Computed values

Nb2W2CN3 (space group Pm), Mo substituting for W (next to 2 C and 4 N), 1 in 6 / PBEsol / substitution energy E_sub -0.20 eV
w-boron nitride (space group P6₃mc, hexagonal), Si replacing B (Si_B), 1 of 18 replaced / MACE-MPA-0 (machine-learned potential) / substitution energy E_sub 3.82 eV
Cu₄SnAs₁₀ (space group R3m, rhombohedral), Pt replacing Cu (Pt_Cu) (4-fold site), 1 of 8 replaced / WC (remark: doubtful: it includes the strain energy of another functional's geometry) / substitution energy E_sub 0.11 eV
WMo3N4 (space group Fmm2), C substituting for N (next to 5 Mo and 1 W), 1 in 12 / PBEsol / substitution energy E_sub 0.11 eV
ordered In₀.₅Ga₀.₅Se (space group P3̄m1, trigonal), Si replacing Ga (Si_Ga), -1.2% biaxial strain in the (0001) plane, 1/8 doping / PBE+D3(BJ) (remark: doubtful) / substitution energy E_sub 1.61 eV
TiSiC2 (space group P3m1), P substituting for C (site 2 of 8), 1 in 24 / PET-OMat-S (machine-learned potential) / substitution energy E_sub -0.10 eV
GeSi₂N₄ (space group Pm, monoclinic), Al replacing Ge (Al_Ge) (site 2 of 2), 1 of 4 replaced / PBE (remark: doubtful: it includes the strain energy of another functional's geometry) / substitution energy E_sub -1.55 eV
demicheleite-(I) (bismuth thioiodide), Pb replacing Bi (Pb_Bi), 1 of 8 replaced / r2SCAN+D3(BJ) / substitution energy E_sub 0.71 eV
NbSiC₂ (space group P6₃mc, hexagonal), Ta replacing Nb (Ta_Nb), 1 of 8 replaced / LDA / substitution energy E_sub -0.12 eV
CuTi₂S₄ (space group I4₁/amd, tetragonal), Zr replacing Ti (Zr_Ti), 1 of 8 replaced / PBE (remark: doubtful: it includes the strain energy of another functional's geometry) / substitution energy E_sub -0.51 eV
SnGeSiN₄ (space group P2₁/m, monoclinic), Ga replacing Sn (Ga_Sn), 1 of 4 replaced / r2SCAN / substitution energy E_sub -0.28 eV
Zr4Al2CN (space group P-3m1), O substituting for C, 1 in 4 / optB88-vdW (remark: doubtful: it includes the strain energy of another functional's geometry) / substitution energy E_sub -3.76 eV